Simulation summary

compound, space group, theory, CBM effective mass [m0]
BaCdW₂O₈, I4̄m2, r2SCAN, 1.04